Simulation summary

In-Zn-O in the amorphous phase (In:Zn at. ratio 5:1), In atom (bonded to 6 O; 3.71 Å from the defect) at an O vacancy (charge +2; the missing O was bonded to 3 In; nearest metals In at 1.9 Å, In at 2.1 Å, In at 3.0 Å, In at 3.6 Å and In at 3.7 Å) by r2SCAN (remark: not checked against measurements; a learned potential made the glass; includes a lasting rearrangement of the glass; without the cell's charged background, about 0.2 eV higher per unit of positive charge; with the core hole its sign may differ) -> In 1s BE shift (initial state only) vs. mean In BE of the defect-free film 0.01 eV, initial-state In 1s core-level binding energy shift relative to the same atom in the defect-free structure 0.17 eV
amorphous In-Ga oxide (In:Ga = 2:1), In atom (neighbours O at 2.11, 2.20, 2.38, 2.39, 2.48 and 2.60 Å; H at 1.75 Å; nearest metal In at 3.06 Å; 1.75 Å from the defect) at interstitial H (charge -1; as H on metal; nearest metals In at 1.7 Å, Ga at 2.6 Å, In at 2.8 Å, In at 3.0 Å and In at 3.4 Å) by r2SCAN (remark: not checked against measurements; a learned potential made the glass; usually not the lowest form at this charge; includes a lasting rearrangement of the glass; without the cell's charged background, about 0.2 eV higher per unit of positive charge; with the core hole its sign may differ) -> In 1s BE shift (initial state only) vs. mean In BE of the defect-free film 0.29 eV, initial-state In 1s core-level binding energy shift relative to the same atom in the defect-free structure 0.13 eV